Simulation summary

crystalline Nb3MoC4 on amorphous ZrO2 with 2 O/nm² between them / r²SCAN (remark: a learned potential made the glass; this method failed its lab check) / effective work function 4.806 eV
film of crystalline HfZrC2 on amorphous zirconia, with 2 interfacial O atoms per nm² / r²SCAN (remark: a learned potential made the glass; this method failed its lab check) / effective work function 3.642 eV
film of largely disordered Ni3Zr on amorphous zirconia, with 7 interfacial O atoms per nm² / r²SCAN (remark: a learned potential made the glass; this method failed its lab check) / effective work function 4.090 eV
film of crystalline IrPt on amorphous zirconia / r²SCAN (remark: a learned potential made the glass; this method failed its lab check) / effective work function 4.967 eV
film of crystalline MoNi on amorphous hafnium oxide, with 2 interfacial O atoms per nm² / r²SCAN (remark: a learned potential made the glass; this method failed its lab check) / effective work function 4.371 eV
film of crystalline Mo3HfC4 on amorphous hafnium oxide, with 4.5 interfacial O atoms per nm² / r²SCAN (remark: a learned potential made the glass; this method failed its lab check) / effective work function 4.212 eV
film of Sn3Re on amorphous zirconia / r²SCAN (remark: a learned potential made the glass; this method failed a lab check: effective work function on HfO₂) / effective work function 4.295 eV
film of crystalline W3Al on amorphous alumina, with 7 interfacial O atoms per nm² / r²SCAN (remark: a learned potential made the glass; this method failed its lab check) / effective work function 4.272 eV
film of largely disordered BeNb on amorphous hafnium silicate / r²SCAN (remark: a learned potential made the glass; this method failed its lab check) / effective work function 3.996 eV
film of crystalline Ti3WN4 on amorphous alumina, with 4.5 interfacial O atoms per nm² / r²SCAN (remark: a learned potential made the glass; this method failed its lab check) / effective work function 5.318 eV
TaW on amorphous ZrO2 / r²SCAN (remark: a learned potential made the glass; this method failed a lab check: effective work function on HfO₂) / effective work function 3.965 eV
film of crystalline Ru3Zn on amorphous hafnium oxide / r²SCAN (remark: a learned potential made the glass; this method failed its lab check) / effective work function 4.433 eV